At the HSE06 on r²SCAN geometries level, the 24 Ga atoms in InGaZnO4 (amorphous, low density, 4.75 g/cm³) (non-defective cell, melt-quench realization 5) (remark: such values missed their lab check; a learned potential made the glass) shows a ⁷¹Ga C_Q magnitude averaged over all sites of 17.4 MHz, a mean absolute ⁷¹Ga C_Q of the 20 GaO4 sites of 18.3 MHz and a mean absolute ⁷¹Ga C_Q of the 4 GaO5 sites of 12.8 MHz.
According to HSE06, Ta_Hf in m-HfO2 (charge 0, spin 1/2, about C1 symmetry, nucleus: Hf with 7 O at 2.05 to 2.25 Å, 3.44 Å from the atom with the most spin) (remark: hardly checked against measurements for such a metal; the isotropic part lacks core polarization) has a ¹⁷⁷Hf principal hyperfine coupling constant (smallest in magnitude) of 9.05 MHz, an intermediate-magnitude principal value of the ¹⁷⁷Hf hyperfine tensor of 9.38 MHz and a largest-magnitude principal value of the ¹⁷⁷Hf hyperfine tensor of 10.1 MHz.
At the RPBE//r²SCAN+rVV10 level, the reaction O-SiMe(OMe)2* + H2O → O-SiMe(OH)(OMe)* + MeOH (co-reactant's ligand exchange; following O-H* + SiMe(OMe)3 → O-SiMe(OMe)2* + MeOH; the grafted Si is bonded to one O of the surface) on amorphous SiO2 with 4.1 OH/nm² (cell cross-section 1.45 nm² parallel to the surface) (remark: r2SCAN+rVV10 missed its lab check on barriers; one patch of a glass that a learned potential made) shows a forward reaction barrier from the adsorbed state of 1.33 eV, an apparent barrier referenced to separated reactants of 1.25 eV and an energy barrier of the reverse surface reaction, from adsorbed products of 1.10 eV.